- monoclinic HfSiO4 (space group C2), cell parameters taken from GeSiO4: GGA-PBE average nearest-neighbour interatomic distance 1.743 angstrom, mean bond length between the Hf site and its 4 nearest neighbours 1.944 angstrom
- cubic AuCo3 (space group Pm-3m), +4.5% uniaxial deformation along [111], cell otherwise fixed: GGA-PBEsol average nearest-neighbour interatomic distance 2.579 angstrom, distance from cobalt to the closest atom in its first coordination shell 2.579 angstrom, longest Co bond length in the first coordination shell 2.657 angstrom
- GaSe, sheet, on the lattice of GaTe: GGA-PBE average nearest-neighbour interatomic distance 2.517 angstrom, out-of-plane distance between the outermost atoms 4.991 angstrom, mean bond length between the Se site and its 3 nearest neighbours 2.580 angstrom
- BiSbI6, two-dimensional structure, uniaxially strained by -2% along a shortest lattice vector: GGA-PBE average nearest-neighbour interatomic distance 3.064 angstrom, out-of-plane distance between the outermost atoms 3.633 angstrom, distance from iodine to the closest atom in its first coordination shell 3.055 angstrom, longest I bond length in the first coordination shell 3.119 angstrom, resulting in-plane strain in the transverse direction 0.691 %
- MgLa2O4 (space group I4/mmm), +1.5% shear strain between [110] and [001]: GGA-PBEsol average nearest-neighbour interatomic distance 2.118 angstrom, distance from lanthanum to the closest atom in its first coordination shell 2.304 angstrom, longest La bond length in the first coordination shell 2.805 angstrom
- PbTiO3 (space group Pm-3m), on the lattice of PbHfO3: GGA-PBE average nearest-neighbour interatomic distance 2.255 angstrom, mean bond length between the Ti site and its 6 nearest neighbours 2.082 angstrom
- BaSrHf2O6 (space group P4/mmm), +3% biaxial strain in the (001) plane, other dimensions held: r²SCAN average nearest-neighbour interatomic distance 2.267 angstrom, distance from oxygen to the closest atom in its first coordination shell 2.040 angstrom, longest O bond length in the first coordination shell 2.129 angstrom
- monoclinic VHf3O8 (space group C2/m), +3% uniaxial deformation along [010], cell otherwise fixed: GGA-PBEsol average nearest-neighbour interatomic distance 2.012 angstrom, distance from hafnium to the closest atom in its first coordination shell 2.063 angstrom, longest Hf bond length in the first coordination shell 2.139 angstrom
- rhombohedral NbTi4N5 (space group R-3m), +1.5% uniaxial deformation along [11-20], cell otherwise fixed: GGA-PBE average nearest-neighbour interatomic distance 2.131 angstrom, distance from titanium to the closest atom in its first coordination shell 2.115 angstrom, longest Ti bond length in the first coordination shell 2.150 angstrom
- rhombohedral AlBSb2 (space group R3m), +2.25% (0001) biaxial strain, out-of-plane dimension fixed: r²SCAN average nearest-neighbour interatomic distance 2.426 angstrom, distance from boron to the closest atom in its first coordination shell 2.307 angstrom, longest B bond length in the first coordination shell 2.486 angstrom
- tetragonal GeSi3 (space group P-4m2), -4.5% (001) biaxial strain, out-of-plane dimension fixed: GGA-PBEsol average nearest-neighbour interatomic distance 2.300 angstrom, distance from silicon to the closest atom in its first coordination shell 2.291 angstrom, longest Si bond length in the first coordination shell 2.328 angstrom
- In4TeS3, two-dimensional structure, +1% equibiaxial in-plane strain: GGA-PBE average nearest-neighbour interatomic distance 2.606 angstrom, out-of-plane distance between the outermost atoms 3.489 angstrom, distance from sulfur to the closest atom in its first coordination shell 2.552 angstrom, longest S bond length in the first coordination shell 2.604 angstrom
- NiBr2 (space group P42/mnm), on the lattice of CrBr2: rev-vdW-DF2 average nearest-neighbour interatomic distance 2.468 angstrom, mean bond length between the Ni site and its 4 nearest neighbours 2.468 angstrom
- 4H-ZnS, +1.6% (0001) biaxial strain, out-of-plane dimension fixed: GGA-PBE average nearest-neighbour interatomic distance 2.378 angstrom, distance from sulfur to the closest atom in its first coordination shell 2.376 angstrom, longest S bond length in the first coordination shell 2.389 angstrom
- tetragonal MoWO6 (space group P4mm), +1.5% (001) biaxial strain, out-of-plane dimension fixed: GGA-PBE average nearest-neighbour interatomic distance 1.835 angstrom, longest O bond length in the first coordination shell 1.935 angstrom
- HfS3, sheet, +1.6% biaxial strain in its plane: r²SCAN average nearest-neighbour interatomic distance 2.327 angstrom, out-of-plane distance between the outermost atoms 5.787 angstrom, distance from hafnium to the closest atom in its first coordination shell 2.585 angstrom, longest Hf bond length in the first coordination shell 2.755 angstrom